- MgZrRhZn (F-43m): MACE-MPA-0 (machine-learned potential) polycrystalline shear modulus in the Voigt-Reuss-Hill approximation 43.98 GPa, Young's modulus (Voigt–Reuss–Hill average) 115.7 GPa, elastic stiffness constant C11 137.1 GPa, elastic stiffness constant C12 87.73 GPa, elastic stiffness constant C44 64.72 GPa, νH 0.315
- LaAuZnAs2 (P3m1), neutral Zn vacancy, 45-atom cell, from the pure elements: DFT (r2SCAN) E_form 0.8 eV